intermetallic Au₂In, film with its surfaces parallel to the (101) planes, ca. 9 Å thick, outermost indium exchanged for copper
functional: HSE06
remark: doubtful: this k-mesh is coarse for a metal
work function: 5.0 eV

BaSrPt2Ga2 (space group P-3m1), (11-20) surface, 8.7 Å film
functional: r²SCAN
density of states within about 0.2 eV of the Fermi level: 0.607 states/eV per atom

hexagonal WO3 (space group P6/mmm), Mn substituting for W, 11.1% Mn
functional: r2SCAN+rVV10
net spin moment of the cell: 5 μB
largest spin moment on one atom: 2.425 μB

LaRuAsO(100) (space group P4/nmm, no. 129), t_film = 6.1 Å
functional: GGA-PBEsol
density of states within about 0.2 eV of the Fermi level: 0.556 states/eV per atom

chalcopyrite zinc tin arsenide, Ti incorporated on the Sn sublattice, 1 in every 8 substituted
functional: GGA-PBEsol
calculated widest gap near the Fermi level: 0.280 eV
calculated gap between filled and empty levels: 0.280 eV
expt.: undoped ZnSnAs2 (chalcopyrite, I-42d): band gap 0.73 eV (at Γ)

6R-tantalum diselenide, Ti incorporated on the Ta sublattice (site 1 of 2), 1 in every 8 substituted
functional: optB88-vdW
remark: doubtful: the cells may differ in a second way, such as a distortion that only some of them made, so their differences needn't come from the stated change
density of states within about 0.4 eV of the Fermi level: 0.566 states/eV per atom

BaYAgSSe₂ (space group Cmcm, no. 63)
functional: RS-DDH
calculated band gap: 2.4 eV

intermetallic Sr₂Au₃Ag(010) (space group Cm, no. 8), t_film = 9.4 Å
functional: v2-sregTM
work function: 3.5 eV

YNbSe₄ (yttrium niobium selenide) (space group I4₁/a, no. 88)
functional: PET-OMAD-S (machine-learned potential)
volume: 25 Å³/atom

Pd₃S₈ (palladium sulfide) (space group R-3, no. 148), P incorporated on the S sublattice (4-fold site), 1 in every 24 substituted
functional: LDA
density of states within about 0.4 eV of the Fermi level: 0.482 states/eV per atom

ScTi₅N₆ (scandium titanium nitride) (space group C2/m, no. 12)
functional: r²SCAN
density of states within about 0.4 eV of the Fermi level: 0.387 states/eV per atom

MgAlB₄ (magnesium aluminum boride) (space group P6/mmm, no. 191), Tl incorporated on the Al sublattice, 1 in every 4 substituted
functional: OFR2
density of states within about 0.4 eV of the Fermi level: 0.141 states/eV per atom

Na3H2I (space group Immm)
functional: TASK
calculated smallest direct gap: 6.421 eV

intermetallic Ru₅RhPt₂(11-20) (space group P3m1, no. 156), t_film = 4.1 Å
functional: HSE06
remark: doubtful: it includes the strain energy of another functional's geometry
surface energy: 2.9 J/m2

AuCNS (space group C2/c, no. 15)
functional: GGA-PBEsol
hole mass (harmonic mean over directions): 0.931 m_e

SrMnSi (strontium manganese silicide), film with its surfaces parallel to the (100) planes, around 10 Å in thickness, indices relative to the ordered structure's axes, outermost Sr exchanged for La
functional: GGA-PBEsol
remark: doubtful
density of states within about 0.2 eV of the Fermi level: 0.784 states/eV per atom
spin polarisation near the Fermi level: -14.03 %
largest spin moment on one atom: 1.960 μB

In4Al3P5Sb2 (space group Cm), neutral In vacancy (site 3 of 4), 42-atom cell
functional: r2SCAN+D3(BJ)
largest spin moment on one atom: 0.116 μB

Au₃O₄ (gold oxide) (space group P2₁/c, no. 14)
functional: r²SCAN
formation energy: -0.1 eV/atom

Cs₂MnF₂Cl₄ (space group I4/mmm, no. 139)
functional: r²SCAN
mean electron effective mass: 1.27 m_e

Ga₃N₂As (space group P6₃mc, no. 186), neutral Ga vacancy defect (next to 3 N), relative to the pure elements, supercell of 48 atoms
functional: GAM
formation energy: 1.3 eV

Sr2Pd4CuGa3 (space group P-4m2), Zn substituting for Pd (site 1 of 3), 6.25% Zn
functional: r²SCAN
lattice constant a: 4.396 Å
lattice constant c: 10.17 Å
mean distance from the doped site to its 4 nearest neighbours: 2.536 Å
change in volume per atom: 0.442 %

CsLu₂Br₇ (cesium lutetium bromide) (space group Cmmm, no. 65)
functional: GGA-PBEsol
mean electron effective mass: 0.78 m_e

MgPd2Zn (space group P4/mmm), (110) surface, 8.3 Å film
functional: GGA-PBEsol
work function: 4.2 eV

epsilon-indium monoselenide, Rh incorporated on the In sublattice (site 2 of 2), 1 in every 16 substituted
functional: r²SCAN
remark: doubtful
net spin moment of the cell: 0.222 μB
largest spin moment on one atom: 0.142 μB